Calculated properties

Q: What does HSE06 give for F added to a regular Si-Si bond near the interface of SiO2 on Si-strained Si0.75Ge0.25(001) (1.5 Å into the Si0.75Ge0.25 from interface 1) (remark: one site in one model; the passivant doesn't stay bonded at the defect; the defect moves or rebonds away from this site; not checked against measurements)?
A: The binding energy relative to an isolated F atom (positive if bound) with the Fermi level at the valence band maximum of Si0.75Ge0.25 is 4.37 eV.

Q: What does ωB97X-D3(BJ) give for gaseous Zn(dmp)2 (name: bis(3-dimethylaminopropyl)zinc)?
A: The net atomic charge of zinc in the Hirshfeld scheme is 0.35 e and the Hirshfeld charge on each 3-dimethylaminopropyl ligand is -0.18 e.

Q: What does LAK on r2SCAN geometries give for an O atom (bonded to 1 In and 2 Ga at 1.82 to 2.25 Å) in non-crystalline In–Ga–Zn oxide with [In]:[Ga]:[Zn] = 3:2:1 (defect-free, quenched sample 5) (remark: such values missed their lab check; a learned potential made the glass)?
A: The ¹⁷O quadrupolar coupling constant C_Q is 4.95 MHz.

Q: What does HSE06 on r2SCAN geometries give for an In atom (bonded to 6 O; to 5 O without the defect; 3.62 Å from the defect) at an O vacancy (charge +2; the missing O was bonded to 2 In and 2 Zn; nearest metals Zn at 2.0 Å, In at 2.2 Å, Zn at 2.3 Å, In at 2.4 Å and In at 3.6 Å) in amorphous In-Zn mixed oxide with a molar In-to-Zn ratio of 2:1 (remark: such values missed their lab check, which had only other elements; a learned potential made the glass; includes a lasting rearrangement of the glass)?
A: The ¹¹⁵In C_Q is 204 MHz.

Q: What does HSE06 on r2SCAN geometries give for an O atom (bonded to 1 In and 2 Ga; 2.62 Å from the defect) at interstitial H (charge +1; as a hydroxyl; nearest metals Ga at 2.4 Å, Ga at 2.5 Å, In at 2.6 Å, In at 2.6 Å and In at 2.7 Å) in amorphous In-Ga mixed oxide with a molar In-to-Ga ratio of 1:1 (remark: such values missed their lab check; a learned potential made the glass)?
A: The ¹⁷O quadrupolar coupling constant C_Q is 6.24 MHz.

Q: What does rev-vdW-DF2 give for the band of the O-H stretch of weakly hydrogen-bonded OH bonded to Hf and Si (one mode per cell) at the reacting site after the step O-HfCl3* + H2Se → O-HfCl2(SeH)* + HCl (earlier: HfCl4 binds at O-H and loses Cl as HCl) on hydroxylated α-cristobalite SiO2(101) (single silanols, 4.9 OH/nm²) (1.6 nm² cell) (remark: not checked against measurements; the product may have lower forms)?
A: The infrared intensity per cell for polarization perpendicular to the surface is 0.9 km/mol.

Q: What does r2SCAN + T-matrix and Boltzmann transport give for an As dopant on an In site (As_In) in InP (charge +1, 1 unpaired electron, no free-carrier scattering, 1e20 defects/cm³) (remark: this method missed its lab check on dopants that give free carriers; the defect's scattering is probably a little low; leaves out scattering by the defect's spin or reorientation)?
A: The average phonon-defect scattering rate at 0.5 THz is 0.27 ns⁻¹, the average phonon-defect scattering rate at 1 THz is 7.4 ns⁻¹, the average phonon-defect scattering rate at 1.5 THz is 70 ns⁻¹, the average phonon-defect scattering rate at 2 THz is 46 ns⁻¹ and the average phonon-defect scattering rate at 3 THz is 71 ns⁻¹.

Task: estimate the collision theory for hard spheres 5 Å across result for the gas-phase protolysis Sc(Me-amd)Cp2 + HCOOH → Sc(HCOO)Cp2 + HMe-amd (HMe-amd: N,N'-dimethylacetamidine, Me-amd: N,N'-dimethylacetamidinate) (remark: not checked against measurements; no saddle was found, and the real rate may be far lower).
Answer: upper-bound log₁₀[k∞(100 °C)/(cm³ molec⁻¹ s⁻¹)] -9.5, upper-bound log₁₀[k∞(200 °C)/(cm³ molec⁻¹ s⁻¹)] -9.4, upper-bound log₁₀[k∞(300 °C)/(cm³ molec⁻¹ s⁻¹)] -9.4 and upper-bound log₁₀[k∞(400 °C)/(cm³ molec⁻¹ s⁻¹)] -9.3

Q: What does PBE0-D3(BJ)/SMD//B3LYP-D4 give for the aqueous-phase oxidation of Ga(OH)2(H2O)-AsH2 (a model cluster for GaAs) with Br2 at the Ga-As bond (3 further explicit waters, etchant at 1 mol/L, an alternative to the lowest path found, multistep oxidation) (remark: this method missed its lab check; rough, as a constrained structure stands in for a saddle; the metal has fewer neighbors than in many solids, so may react far more easily than its film; the metal may hold too few waters; ωB97M-V's barriers on metals are below measured ones)?
A: The effective activation Gibbs energy at 25 °C (maximum rise above the lowest preceding minimum, reactants included) is 20.6 kJ mol⁻¹.

Q: What does r2SCAN give for the Si–O complex (Si_Ge–O_i) in Ge (at the measured lattice, charge 0, Cs symmetry, local vibrational mode: the 2nd highest of 4)?
A: The KE(defect Si)/KE(mode) is 0.48, the KE(defect O)/KE(mode) is 0.29, the squared amplitude of the normalized mass-weighted eigenvector on a Ge atom 1.78 Å from the defect O is 0.21 and the tilt of the defect Si atom's oscillation direction away from ⟨111⟩ is 27 °.

Task: estimate the HSE06 on r2SCAN geometries result for a Ga atom (bonded to 5 O; to 4 O without the defect; 3.43 Å from the defect) at interstitial H (charge -1; as a hydroxyl; nearest metals Ga at 2.5 Å, Ga at 2.6 Å, Ga at 3.1 Å, Ga at 3.1 Å and Ga at 3.2 Å) in amorphous Ga2O3 (remark: such values missed their lab check; a learned potential made the glass; metals trap two of the electrons; includes a lasting rearrangement of the glass).
Answer: C_Q (e²qQ/h) of ⁷¹Ga -26.0 MHz

Task: estimate the RPBE//rev-vdW-DF2 result for CH3 on the Al/Sc-terminated (111) surface of Al3Sc at an initial I coverage of 5.2 atoms nm⁻² (1.16 nm² cell) (remark: the same calculation in rev-vdW-DF2 missed its lab check on clean surfaces).
Answer: binding energy to the surface (negative if bound) -1.24 eV and change in adsorption energy relative to the clean surface (positive = weaker binding) 0.42 eV

Task: estimate the r2SCAN result for wurtzite-type BeO with zinc substituted on 33.3% of the cation sites (stress-free, one quasi-random Be32Zn16O48 cell, uniform polarization reversal through the layered hexagonal structure).
Answer: c-axis spontaneous polarization, half the polarization change on switching 108.3 μC cm⁻²

Q: What does DD-PBE0 on HSE06 geometries give for the N–N complex (N_O–N_O) in orthorhombic HfO2 (Pca2_1, No. 29) (charge +1, spin 1/2, on the O site with 3 Hf at a mean 2.10 Å and the O site with 3 Hf at a mean 2.10 Å, about C1 symmetry, nucleus: N with 1 N at 1.37 Å and 2 Hf at 2.05 to 2.16 Å, part of the defect and with the most spin) (remark: the electron may be partly the host's own)?
A: The ¹⁴N isotropic hyperfine coupling constant is 19.2 MHz, the ¹⁴N anisotropic hyperfine constant b (A∥ = a + 2b) is 28.4 MHz, the ¹⁴N quadrupole coupling constant e²qQ/h is -4.54 MHz and the Voronoi spin population of the atom is 0.562 electrons.

Task: estimate the PBE0-D3(BJ) on r2SCAN+rVV10 geometries result for one He atom in amorphous MgSiO3 network (at one cell's bottleneck, in a ring of 2 Mg, 3 Si and 5 O atoms, centred 1.75 Å from the nearest atom of the undisturbed glass, closest contact He to O 2.10 Å) (remark: not checked against measurements; a learned potential made the glass).
Answer: permeation activation energy EP (maximum along the most favorable pathway through the glass, measured from the free gas) 1.06 eV and activation energy for diffusion, from the most stable site to the top of the easiest path through the glass 0.97 eV

Task: estimate the RPBE//r2SCAN+rVV10 result for the ligand transfer F* + SiHCl(CH3)2 → Cl* + SiHF(CH3)2, which hands Cl to a top Ga atom (originally bonded to 5 F) on amorphous GaF3 (1.39 nm² cell) (remark: not checked against measurements; one site of one small amorphous model).
Answer: E_ads before reaction (negative = bound) 0.08 eV, ΔE_rxn (separated reactants → separated products) -0.66 eV, reaction energy before product desorption, relative to the separated reactants -0.23 eV and E_des(product) -0.43 eV